Calculated properties

| formula | space group | method | absorption of a small sphere in water (400 to 700 nm) [μm²/μm³] | absorption of a small sphere in water (700 to 1350 nm) [μm²/μm³] |
|---|---|---|---|---|
| Ag1 Cu2 Pd6 | No. 69 | r2SCAN | 20 | 3.9 |
| Cu1 Ni6 V2 | No. 136 | r2SCAN | 7.7 | 2.7 |